First-principles data

Q: What does CCSD(T)//ωB97X-D3(BJ) give for the gas-phase dissociative electron attachment e⁻ + Si(iPr)Cl3 → Si(iPr)Cl2⁻ + Cl (remark: not checked against measurements)?
A: The 0 K thermochemical limit for the reaction is 2.53 eV.

Task: estimate the rev-vdW-DF2 on r2SCAN+rVV10 geometries result for the reaction Si-H + HF → Si-F + H2 of one molecule with one Si-H bond in hydrogenated amorphous silicon, with 10% H (modelled as H12Si108) (at one 1.5 Å bond picked as typical, with the attacked Si bonded to H at 1.50, Si at 2.35, Si at 2.36 and Si at 2.36 Å, and the leaving H to 1 Si) (remark: the same calculation in r2SCAN+rVV10 missed its lab check on reaction energies; a learned potential made the glass; some cells of the glass have a lower form).
Answer: energy change on reaction (starting from the free gas and the empty glass, by-product lost to the gas phase, negative if energetically favoured) -0.91 eV

Task: estimate the transition-state theory on RPBE with r2SCAN+rVV10's prefactor result for an isolated Mo adatom on Ta(110) with 25% In in the top layer (remark: not checked against measurements; the added element's arrangement is assumed; the prefactor is assumed, and may be tenfold off).
Answer: adatom-surface atom exchange rate per path at 25 °C 0.20 s⁻¹, adatom-surface atom exchange rate per path at 100 °C 110 s⁻¹, adatom-surface atom exchange rate per path at 250 °C 140000 s⁻¹ and adatom-surface atom exchange rate per path at 400 °C 7.6e+06 s⁻¹

Task: estimate the LAK with a full core hole on r2SCAN geometries result for a random O atom in amorphous In-Ga-O with In:Ga = 3:1 (pristine) (remark: such values missed their lab check; a learned potential made the glass).
Answer: average O K-edge NEXAFS onset energy (5 sites each bonded to 3 In and 1 Ga, 0.25 Mb cross-section criterion, 1 eV broadening, aligned using the experimental ZnO peak) 532.07 eV, O K-edge XAS onset energy averaged over the 6 sites coordinated by 4 In (at a cross section of 0.25 Mb, broadened by 1 eV, aligned to the experimental ZnO peak) 531.73 eV, average O K-edge NEXAFS onset energy (6 sites each bonded to 1 In and 2 Ga, 0.25 Mb cross-section criterion, 1 eV broadening, aligned using the experimental ZnO peak) 532.25 eV, O K-edge XAS centroid (528–548 eV, 1 eV broadening, calibrated to the measured ZnO peak, averaged over 32 sites) 538.32 eV, centroid energy E_c of the O K-edge X-ray absorption spectrum (integration window 528–548 eV, 1 eV broadening, measured ZnO peak as energy calibrant, smallest value for 32 sites) 537.87 eV and normalized first moment of the O K-edge XAS over 528–548 eV (1 eV broadening, energy axis aligned to the experimental ZnO peak, highest of 32 sites) 538.85 eV

Q: What does r2SCAN+rVV10 with PBEsol's Born charges and ε∞ give for Ruddlesden-Popper Sr3Ti2O7 with 2 La and 2 Na substituting for Sr per 2 formula units (lowest arrangement found, stress-free, space group Cc, the ideal Ruddlesden-Popper cell's axes a ≤ b, single domain at 0 K and fixed strain) (remark: this method missed its lab check; the cell is polar, so this may be a frozen ferroelectric's response)?
A: The static relative permittivity ε_r (lowest principal value) is 17.0, the second-largest principal static dielectric constant is 66.7 and the static relative permittivity ε_r (maximum principal value) is 75.4.

Q: What does r2SCAN-D4//PBE0-D3(BJ) give for the gas-phase reaction GaH2(tBu) → GaH3 + Me2C=CH2 (remark: not checked against measurements)?
A: The reaction enthalpy change, ΔH_rxn (298 K) is 82.5 kJ mol⁻¹.

Q: What does harmonic transition-state theory on RPBE//rev-vdW-DF2 give for the elementary step MoNCl4* → MoCl4* + N* over Mo/N-terminated β-Mo2N(001) (remark: the program warned about an electronic state; a much lower path may exist)?
A: The 200 °C forward rate constant, log10(k/s⁻¹) is -8.0, the 300 °C forward rate constant, log10(k/s⁻¹) is -4.4, the 400 °C forward rate constant, log10(k/s⁻¹) is -1.9 and the lg(k_rev/s⁻¹) at 300 °C, site-normalised, unit coverages is -9.0.

Task: estimate the PW6B95-D3(BJ)//ωB97X-D3(BJ) result for the exit-channel complex of the gas-phase WCl6 + AlH(CH3)2 → WHCl5 + Al(CH3)2Cl ligand exchange (in the singlet electronic state) (remark: not checked against measurements).
Answer: ΔH_298 with respect to the isolated reactants -145.4 kJ mol⁻¹

Task: estimate the ωB97M-V//ωB97X-D3(BJ) result for gaseous TiMe2⁻ (anion of: dimethyltitanium) (remark: spin-contaminated).
Answer: ground-state 2S + 1 value 2

Task: estimate the a mean-field microkinetic model on rev-vdW-DF2 (worse than guessing on published processes) result for thermal ALD of Ru on Ru(0001) from Ru(PF3)5, then H2O (doses: 10 Pa for 2 s then 100 Pa for 10 s, with 5 s purges) (remark: this model missed its lab check; no growth of Ru, with solid RuO2 favoured; that may be false, as this functional puts deposition too far uphill).
Answer: net growth per cycle of ruthenium at a deposition temperature of 200 °C 0.00 atoms/nm², net growth per cycle of ruthenium at a deposition temperature of 300 °C 0.00 atoms/nm² and net growth per cycle of ruthenium at a deposition temperature of 400 °C 0.00 atoms/nm²

Q: What does r2SCAN+rVV10 give for an unsupported 12-cation-layer Hf0.5Zr0.5O2 (-101) slab cleaved from the monoclinic P21/c phase (Hf planes alternating with Zr planes, no capping or adsorbates) (remark: not checked against measurements)?
A: The mean interplanar spacing of cation planes 1 and 2 over both film surfaces, indexed from each surface inwards is 1.789 Å, the mean interplanar spacing of cation planes 2 and 3 over both film surfaces, indexed from each surface inwards is 1.938 Å, the mean interplanar spacing of cation planes 3 and 4 over both film surfaces, indexed from each surface inwards is 1.998 Å, the mean interplanar spacing of cation planes 4 and 5 over both film surfaces, indexed from each surface inwards is 1.954 Å, the mean interplanar spacing of cation planes 5 and 6 over both film surfaces, indexed from each surface inwards is 1.974 Å and the mean interplanar spacing of cation planes 6 and 7 over both film surfaces, indexed from each surface inwards is 1.973 Å.

Q: What does ωB97M-V/SMD//B3LYP-D4 give for the aqueous cleavage of the Sb-O bond of Sb(OH)2-OSb(OH)2 (a cluster model of the native oxide of a III-V compound of Sb) by HF (3 further explicit waters, etchant at 1 mol/L, an alternative to the lowest path found, associative path) (remark: this method missed its lab check; rough, as a constrained structure stands in for a saddle)?
A: The effective activation Gibbs energy at 25 °C (maximum rise above the lowest preceding minimum, reactants included) is 50.7 kJ mol⁻¹.